Calculated properties

We ran r2SCAN on HSE06 geometries on Fe_i in alpha-Al2O3 (charge -1, spin 1/2, about C1 symmetry, nucleus: Al with 4 O at 1.79 to 2.04 Å and 1 Fe at 2.16 Å, 2.16 Å from the atom with the most spin) (remark: this charge is never the stable one) and found that its quadrupole coupling eQVzz/h of ²⁷Al is -15.0 MHz and its net spin on the atom (in its Voronoi cell) is -0.066 electrons.

We ran DD-PBE0 on HSE06 geometries on P on Al's site in wurtzite AlN (P63mc) (charge -3, spin 1/2, about C1 symmetry, nucleus: Al with 4 N at 1.82 to 1.89 Å, 3.13 Å from the atom with the most spin) (remark: this charge is never the stable one) and found that its quadrupole coupling eQVzz/h of ²⁷Al is -3.64 MHz and its net spin on the atom (in its Voronoi cell) is 0.009 electrons.